Calculated properties

Task: estimate the r2SCAN+SOC result for neutral N_i in monoclinic Ti11Sb5 [C2] (32-atom supercell).
Answer: density of states within about 0.4 eV of the Fermi energy 0.844 states/eV per atom

Q: What does OFR2 give for rhombohedral Hf2ZrN2 [R3m]?
A: The density of states within about 0.4 eV of the Fermi energy is 0.604 states/eV per atom.